r2SCAN+rVV10 on rescaled PBEsol geometries gives the step along [011] on the (100) surface of nickel (Ni) in Fm-3m (unreconstructed, one layer high, from the vicinal (7 -1 1) surface with terraces 8.6 Å wide) (remark: such dipoles came out smaller than the few measured ones) a step dipole moment per period (positive if it lowers the work function) of 0.126 D.